Simulation summary

Crystal; Symmetry; System; Functional; Heat of formation [eV per atom]; observed
Fe2O4RbTl; R-3, No. 148; -; r2SCAN+U; -1.56; -
RbPt2RhS6; P-31m; -; r2SCAN+rVV10; -0.69; -
Ca2Cl5Cs; Cmcm, No. 63; -; r2SCAN+rVV10; -2.60; -
CoLiMnSb; F-43m, No. 216; -; PBE; -0.15; -
Au2MgO4Rh; C2/m, No. 12; -; r²SCAN; -1.15; -
orthorhombic cerium orthotantalate; -; -; PBE; -3.14; -
Pt3Sb4Th3; P3m1, No. 156; -; r2SCAN+rVV10; -0.76; -
B8N4O7Sr; C2, No. 5; -; r²SCAN; -2.18; -
B4MnTh; Pbam, No. 55; -; r²SCAN; -0.56; -
Y4Pt3As4; Imm2; -; PBE; -1.23; -
CrNiRh; Cmmm, No. 65; non-spin-polarized; r²SCAN; 0.12; -
alpha-Al2O3; R-3c; -; r²SCAN; -3.33; formation enthalpy -1675 kJ/mol (α, 298 K)
Br4F2Rb2Ti; I4/mmm, No. 139; -; r2SCAN+rVV10; -2.30; -
BN3U4; Pm-3m, No. 221; -; r²SCAN; -1.06; -
H2K4Mn3O6; C2, No. 5; -; r²SCAN; -1.56; -
Cl5CsSr2; I4/mcm, No. 140; -; r2SCAN+rVV10; -2.78; -